First-principles data

Within HSE06+D3, NaBiS2 (C2) is found to have an average volume per atom of 22 Å³/atom.